DFT results

With r²SCAN, we obtain for Fe₂Dy₃Si₃ [Cmcm] a mean Bader basin volume (Dy) of 17.1 Å³, a mean Bader basin volume (Fe) of 15.8 Å³ and a mean Bader basin volume (Si) of 22.2 Å³.
Calculations on AlPdGd [P6̄2m] with r²SCAN yield a magnetic moment of 2.46 μB/atom.
With r²SCAN, we obtain for Au₂Sr₃Si₄ [C2/m] (remark: metallic, and in good metals electrons carry most of the heat) a bulk over shear modulus of 1.70, a longitudinal sound speed of 4.52 km/s, a transverse sound speed of 2.59 km/s, a mean sound speed of 2.88 km/s, a Debye temperature of 297 K and a minimum lattice thermal conductivity of 0.65 W/(m K).
Calculations on Pd₃Ba₂P₃ [Immm] with r²SCAN yield a volume of 20.8 Å³/atom.
Calculations on Sr₃Ba₃As₄P₂ [P6̄2m] with r2SCAN+rVV10 shifted to the HSE06 gap yield a refractive index at 589 nm (across c) of 2.88 and a refractive index at 589 nm (along c) of 4.29.
Calculations on RaLi₄As₂ [R3̄m] with r²SCAN yield an electron density of states mass of 0.98 m_e, an effective density of conduction states at 300 K of 2.4e+19 per cm³, a distance to the next conduction band of 1.30 eV, a hole mass of 0.74 m_e, a hole density of states mass of 1.4 m_e and an effective density of valence states at 300 K of 4.4e+19 per cm³.
With r²SCAN, we obtain for SnSr [Cmcm] an elastic constant (C11) of 69.1 GPa, an elastic constant (C12) of 18.0 GPa, an elastic constant (C13) of 21.3 GPa, an elastic constant (C22) of 66.7 GPa, an elastic constant (C23) of 20.9 GPa and an elastic constant (C33) of 68.2 GPa.
With r2SCAN+U, we obtain for MnNiAg₂O₄ [P2/m] an electron density of states mass of 1.3 m_e, an effective density of conduction states at 300 K of 3.8e+19 per cm³, a distance to the next conduction band of its spin of 0.82 eV, a hole mass of 1.4 m_e, a hole density of states mass of 1.9 m_e and an effective density of valence states at 300 K of 6.7e+19 per cm³.
Calculations on MoZrN [P4/nmm] with r²SCAN yield an electrons per atom (filled shells, Zr 4d) of 2.5, a band centre from the Fermi level (filled shells, Zr 4d) of -3.60 eV, an electrons per atom (filled shells, Mo 4d) of 5.1, a band centre from the Fermi level (filled shells, Mo 4d) of -2.35 eV, an electrons per atom (filled shells, N 2p) of 4.1 and a band centre from the Fermi level (filled shells, N 2p) of -4.91 eV.
Calculations on ZnSc2(SeO3)4 [Pc] with r2SCAN shifted to the HSE06 gap yield a refractive index at long wavelengths of 1.82, an electronic permittivity of 3.31, a refractive index at 589 nm of 1.85, a birefringence at long wavelengths of 0.038, a birefringence at 589 nm of 0.040 and a Abbe number of 36.
With r²SCAN, we obtain for Al₅RhCa [P4/mmm] a colour CIELAB (L*) of 83, a colour CIELAB (a*) of -2, a colour CIELAB (b*) of 8 and a colour CIELAB (C*) of 8.
Calculations on MnNa₂Se₂ [Ibam] with r2SCAN+rVV10 yield an electron effective mass of 0.53 m_e.
Calculations on TiV3Al2C2 [P3m1] with r²SCAN yield a states at the Fermi level per eV per atom of its element (Ti 3d) of 0.74, a states at the Fermi level per eV per atom of its element (V 3d) of 0.96, a states at the Fermi level per eV per atom of its element (Al 3p) of 0.12 and a states at the Fermi level per eV per atom of its element (C 2p) of 0.049.
Calculations on TiNb [P21/m] with r²SCAN yield a plasma frequency of 3.25 eV, a rms Fermi velocity of 2.27 ×10⁵ m/s, a resistivity times mean free path of 11.8 ×10⁻¹⁶ Ω m², a lowest plasma frequency of 2.97 eV, a highest plasma frequency of 3.56 eV and a resistivity times mean free path along best axis of 10.3 ×10⁻¹⁶ Ω m².
With r²SCAN, we obtain for Ga₃Ir₄TiLa₂ [P4̄m2] a mean Bader charge (La) of 1.61 e, a mean Bader charge (Ti) of 1.40 e, a mean Bader charge (Ir) of -1.41 e and a mean Bader charge (Ga) of 0.34 e.
Calculations on CoMn₂Si [I4/mmm] with r²SCAN yield a states at the Fermi level of 0.31 per eV per atom.